| Formula | Symmetry | System | Method | Remark | Result | experiment |
|---|---|---|---|---|---|---|
| SnSi5 | I-4m2 | - | MS2 | - | hole effective mass (harmonic mean over directions) 0.230 m₀ | - |
| stannite Cu2ZnSiTe4 | I-42m, tetragonal | +0.75% uniaxial strain along [110] | PET-OMAD-S (machine-learned potential) | - | atomic volume 26.2 A^3/atom | - |
| BeAg2GeS4 | I-42m, tetragonal | - | GGA-PBEsol | - | electron effective mass 0.18 m₀ | - |
| Zn2GeSiN4 | I-4, tetragonal | -3% biaxial strain in the (001) plane | r²SCAN | - | a-axis length 4.365 angstrom; lattice parameter c 8.800 angstrom; mass density 5.694 g/cm3; average nearest-neighbor distance 1.821 angstrom; smallest first-neighbour distance of zinc 2.007 angstrom; longest Zn–neighbour distance in the first coordination sphere 2.010 angstrom | - |
| ReVS3Se | P3m1 | - | r²SCAN+rVV10 | - | DOS near E_F (about ±0.2 eV) 0.883 states/eV per atom | - |
| ZrNi2Si2 | I4/mmm, tetragonal | +1.2% biaxial strain in the (001) plane | SevenNet-l3i5 (machine-learned potential) | without LO-TO splitting | highest optical phonon frequency at Γ 480 cm⁻¹ | - |
| Ga2AlP2As | P-3m1, trigonal | - | r²SCAN | - | DOS near E_F (about ±0.2 eV) 0.390 states/eV per atom; G_VRH 45.84 GPa; VRH Young's modulus 118.5 GPa; c11 160.3 GPa; c12 64.19 GPa; c13 62.18 GPa | - |
| BaAl2O4 | Ama2, orthorhombic | -1% biaxial strain in the (001) plane | GGA-PBEsol | - | strain energy E_s 1.743 meV per atom; mean in-plane stress σ_∥ (positive = tensile) -1.901 GPa | - |
| ScGaAlN3 | Imm2, orthorhombic | -1.5% uniaxial strain along [010] | GGA-PBEsol | - | wavenumber of the lowest-lying optical phonon at the Brillouin zone centre (negative if imaginary) 154.4 cm⁻¹; isotropic average of the lattice thermal conductivity tensor at 300 K 8.998 W/(m K); direction-averaged lattice contribution to the thermal conductivity at 300 K with every element isotopically pure 9.018 W/(m K) | - |
| Zr3Cu4Si2 | P-62m, hexagonal | on the lattice of Zr3Cu4Ge2 | r²SCAN+D3(BJ) | - | computed band-gap energy 0.00 eV | - |
| Sr2TeBrCl | P3m1, trigonal | - | RPA@r²SCAN | - | excess enthalpy over a mechanical mixture of P-3m1 Sr2TeBr2 and P-3m1 Sr2TeCl2 6.297 meV per atom | - |
| β-MoGe2 | I4/mmm, tetragonal | -3.6% uniaxial strain along [100], other dimensions held | HSE | - | computed band-gap energy 0.00 eV | unstrained MoGe2 (phase not stated): band gap 0 eV (metallic, no gap) |